{"compound": "BaFe₂S₃", "space_group": "Cmcm, No. 63", "method": "DFT-PBE", "remark": "doubtful", "density of states within about 0.4 eV of the Fermi level [states/eV per atom]": 0.665}
{"compound": "InGaZnO4", "space_group": "R3m", "system": "neutral O vacancy (next to 3 Ga), 28-atom cell, from the pure elements", "method": "DFT-PBEsol", "formation energy [eV]": 4.31}
{"compound": "Ru₂Al₃(0 0 1) surface", "space_group": "I4/mmm, No. 139", "system": "film 21.5 angstroms in thickness", "method": "DFT-PBE", "work function [eV]": 3.30}
{"compound": "ordered In₀.₇₅Ga₀.₂₅Sb", "space_group": "P4̄3m, No. 215", "method": "DFT-PBE", "volume [Å³/atom]": 34.8}